Computed values

| Crystal | Space group | Functional | Remark | Formation energy [eV/atom] | expt. |
|---|---|---|---|---|---|
| HfCo2GeSi4 | Pm, No. 6 | SevenNet-0 (machine-learned potential) | - | -0.35 | - |
| ordered Sn0.4Si0.6O2 | C2, No. 5 | GGA-PBE | doubtful: it relaxed to a cell whose proportions differ from the given one's by over 8% | -2.17 | - |
| YGa3 | P6_3/mmc, No. 194 | SevenNet-0 (machine-learned potential) | - | -0.55 | - |
| Zr6Ir7Ni8Al8 | Fm-3m, No. 225 | GGA-PBE | - | -0.63 | - |
| Zn4C3 | R-3m, No. 166 | LDA | doubtful: it includes the strain energy of another functional's geometry | 1.27 | - |
| CoAuAs4 | C2/m | rev-vdW-DF2 | - | 0.14 | - |
| Ta2O5 | Pmm2 | GGA-PBEsol | doubtful: it includes the strain energy of another functional's geometry | -2.81 | Ta2O5 (β, orthorhombic): formation enthalpy = -2045.3 kJ/mol, or -3.0283 eV/atom |
| Fe2Co2PdNi | P4/mmm, No. 123 | AM05 | doubtful: it includes the strain energy of another functional's geometry | 0.08 | - |
| HfGeSi2O8 | Pmmm, No. 47 | r²SCAN | - | -2.70 | - |
| Ti4CoNi3Si4 | Pm, No. 6 | optB86b-vdW | doubtful: it includes the strain energy of another functional's geometry | -0.84 | - |
| Ba3ZrSn2O9 | Cmmm, No. 65 | GGA-PBEsol | doubtful: it includes the strain energy of another functional's geometry | -2.66 | - |
| ordered Ga0.5Al0.5As0.5Sb0.5 | P3m1, No. 156 | GGA-PBEsol | - | -0.18 | - |